harmonic transition-state theory on RPBE//rev-vdW-DF2 predicts that the reaction C2H4* → CH2CH* + H* on Rh(211) has a log₁₀ of the forward rate constant k_f (s⁻¹) at 200 °C of 8.8, a log₁₀ of the forward rate constant k_f (s⁻¹) at 300 °C of 9.5, a log₁₀ of the forward rate constant k_f (s⁻¹) at 400 °C of 10.0, a log10(k_rev/s⁻¹) at 300 °C, per site at unit coverages of 9.0 and a log10 of the probability of reaction per surface impingement from the gas at 300 °C of 0.0.
harmonic transition-state theory on r2SCAN+rVV10//rev-vdW-DF2 predicts that the Co(CO)3(NO)* fragmentation step giving Co(CO)2(NO)* + CO* on an Co(0001) slab (remark: the same calculation in rev-vdW-DF2 missed its lab check on barriers; a ligand is bound by another atom than usual; its magnetic state may differ from rev-vdW-DF2's; it probably has a faster way to split; no saddle, as the path falls straight to the products) has a log₁₀ of the forward rate constant k_f (s⁻¹) at 200 °C of 12.8, a log₁₀ of the forward rate constant k_f (s⁻¹) at 300 °C of 12.7 and a log₁₀ of the forward rate constant k_f (s⁻¹) at 400 °C of 12.6.
harmonic transition-state theory on optB88-vdW//rev-vdW-DF2 gives *CH2NH2 → *CHNH2 + *H over Ru(10-11) (remark: the same calculation in rev-vdW-DF2 missed its lab check on barriers) a log₁₀ of the forward rate constant k_f (s⁻¹) at 200 °C of 10.0, a log₁₀ of the forward rate constant k_f (s⁻¹) at 300 °C of 10.5, a log₁₀ of the forward rate constant k_f (s⁻¹) at 400 °C of 10.9 and a log10(k_rev/s⁻¹) at 300 °C, per site at unit coverages of 7.1.
harmonic transition-state theory on RPBE//rev-vdW-DF2 predicts that O elimination from cyclo[C(CH2CH3)(O)CHCHCHCH]* to give (EtCp)* + O* on Ir(211) has a log₁₀ of the forward rate constant k_f (s⁻¹) at 200 °C of -2.7, a log₁₀ of the forward rate constant k_f (s⁻¹) at 300 °C of 0.1, a log₁₀ of the forward rate constant k_f (s⁻¹) at 400 °C of 2.0 and a log10(k_rev/s⁻¹) at 300 °C, per site at unit coverages of -8.3.
harmonic transition-state theory on rev-vdW-DF2 gives (CH3)3CN* dissociation into CH3C(CH3)N* + CH3* on the nitrogen-terminated (10-11) surface of ε-TaN (remark: this method missed its lab check on barriers) a log₁₀ of the forward rate constant k_f (s⁻¹) at 200 °C of 1.7, a log₁₀ of the forward rate constant k_f (s⁻¹) at 300 °C of 3.7, a log₁₀ of the forward rate constant k_f (s⁻¹) at 400 °C of 5.1 and a log10(k_rev/s⁻¹) at 300 °C, per site at unit coverages of 0.7.
harmonic transition-state theory on r2SCAN+rVV10//rev-vdW-DF2 gives the reaction SiClCH3* → SiCH3* + Cl* on Ni-terminated δ-Ni2Si(100) (axes b < a < c) (remark: the same calculation in rev-vdW-DF2 missed its lab check on barriers) a log₁₀ of the forward rate constant k_f (s⁻¹) at 200 °C of 11.9, a log₁₀ of the forward rate constant k_f (s⁻¹) at 300 °C of 12.0, a log₁₀ of the forward rate constant k_f (s⁻¹) at 400 °C of 12.1 and a log10(k_rev/s⁻¹) at 300 °C, per site at unit coverages of 10.2.
harmonic transition-state theory on RPBE//rev-vdW-DF2 gives the reaction Mo(N(CH3)2)4* → Mo(CH3NCH2)(N(CH3)2)3* + H* on Mo(110) precovered with 3.4 N(CH3)2 per nm² (1.75 nm² of surface per periodic cell) (remark: the barrier may be too low, as DFT didn't follow the whole path; may be too fast, as any rise to the separated fragments isn't counted; the reactant is unbound in this method, so this means little) a log₁₀ of the forward rate constant k_f (s⁻¹) at 200 °C of 11.5, a log₁₀ of the forward rate constant k_f (s⁻¹) at 300 °C of 11.8 and a log₁₀ of the forward rate constant k_f (s⁻¹) at 400 °C of 12.0.
harmonic transition-state theory on optB88-vdW//rev-vdW-DF2 gives splitting of chemisorbed CH3CH2C into adsorbed CH3CHC and a hydrogen adatom on Si-terminated MoSi2(112) with the tetragonal structure (remark: the same calculation in rev-vdW-DF2 missed its lab check on barriers) a log₁₀ of the forward rate constant k_f (s⁻¹) at 200 °C of 2.2, a log₁₀ of the forward rate constant k_f (s⁻¹) at 300 °C of 4.1 and a log₁₀ of the forward rate constant k_f (s⁻¹) at 400 °C of 5.4.
harmonic transition-state theory on optB88-vdW//rev-vdW-DF2 gives F atom transfer from adsorbed SiH3F to the Si-terminated C54-TiSi2(111) surface, leaving SiH3* (remark: the same calculation in rev-vdW-DF2 missed its lab check on barriers; the saddle has no imaginary mode on a rigid slab) a log₁₀ of the forward rate constant k_f (s⁻¹) at 200 °C of 6.6, a log₁₀ of the forward rate constant k_f (s⁻¹) at 300 °C of 7.6, a log₁₀ of the forward rate constant k_f (s⁻¹) at 400 °C of 8.2, a log10(k_rev/s⁻¹) at 300 °C, per site at unit coverages of 7.6 and a log10 of the probability of reaction per surface impingement from the gas at 300 °C of -5.0.
harmonic transition-state theory on optB88-vdW//rev-vdW-DF2 predicts that CH3CH* → CH3C* + H* on Co/Si-terminated CoSi(100) (remark: the same calculation in rev-vdW-DF2 missed its lab check on barriers) has a log₁₀ of the forward rate constant k_f (s⁻¹) at 200 °C of 7.2, a log₁₀ of the forward rate constant k_f (s⁻¹) at 300 °C of 8.3, a log₁₀ of the forward rate constant k_f (s⁻¹) at 400 °C of 9.1 and a log10(k_rev/s⁻¹) at 300 °C, per site at unit coverages of 9.5.
harmonic transition-state theory on RPBE//rev-vdW-DF2 gives the reaction Co(iPr-dad)* → Co(CH3CH(CH3)NCHCHNC(CH3)CH3)* + H* on Al/Co-terminated CoAl(110) (iPr-dad: 1,4-diisopropyl-1,4-diazabutadiene) a log₁₀ of the forward rate constant k_f (s⁻¹) at 200 °C of 11.6, a log₁₀ of the forward rate constant k_f (s⁻¹) at 300 °C of 11.8, a log₁₀ of the forward rate constant k_f (s⁻¹) at 400 °C of 12.0 and a log10(k_rev/s⁻¹) at 300 °C, per site at unit coverages of 6.5.
harmonic transition-state theory on r2SCAN+rVV10//rev-vdW-DF2 gives the reaction Al(CH3CH(CH2)CH3)2(CH3O)* → Al(CH3CH(CH2)CH3)2* + CH3O* on Al-terminated Al3Ta(110) (remark: the same calculation in rev-vdW-DF2 missed its lab check on barriers; a bond is so stretched that an adsorbate may be little more than its pieces) a log₁₀ of the forward rate constant k_f (s⁻¹) at 200 °C of 3.1, a log₁₀ of the forward rate constant k_f (s⁻¹) at 300 °C of 4.8 and a log₁₀ of the forward rate constant k_f (s⁻¹) at 400 °C of 5.9.
harmonic transition-state theory on optB88-vdW//rev-vdW-DF2 predicts that the reaction cyclo[C(CH2CH3)CH2CH2CH2CH]* → cyclo[C(CH2CH3)CH2CH2CHCH]* + H* on Al/Ni-terminated NiAl(110) (remark: the same calculation in rev-vdW-DF2 missed its lab check on barriers) has a log₁₀ of the forward rate constant k_f (s⁻¹) at 200 °C of 1.1, a log₁₀ of the forward rate constant k_f (s⁻¹) at 300 °C of 3.2, a log₁₀ of the forward rate constant k_f (s⁻¹) at 400 °C of 4.7, a log10(k_rev/s⁻¹) at 300 °C, per site at unit coverages of 7.8 and a log10 of the probability of reaction per surface impingement from the gas at 300 °C of -6.8.
harmonic transition-state theory on optB88-vdW//rev-vdW-DF2 predicts that the reaction Al(CH3)I2* → Al(CH3)I* + I* on Al-terminated Al3Ti(110) (remark: the same calculation in rev-vdW-DF2 missed its lab check on barriers) has a log₁₀ of the forward rate constant k_f (s⁻¹) at 200 °C of 11.9, a log₁₀ of the forward rate constant k_f (s⁻¹) at 300 °C of 12.0, a log₁₀ of the forward rate constant k_f (s⁻¹) at 400 °C of 12.0, a log10(k_rev/s⁻¹) at 300 °C, per site at unit coverages of 12.2 and a log10 of the probability of reaction per surface impingement from the gas at 300 °C of 0.0.